[ωB97X-D3(BJ)] the transition state of the gas-phase ligand exchange BBr3 + SiH2Cl2 → BHBr2 + SiHBrCl2, singlet path: B-Br distance (breaking bond) = 2.05 Å, B-Br Mayer bond order (breaking bond) = 0.90, Si-H distance (breaking bond) = 1.66 Å, Si-H Mayer bond order (breaking bond) = 0.47, B-H distance (forming bond) = 1.28 Å, B-H Mayer bond order (forming bond) = 0.49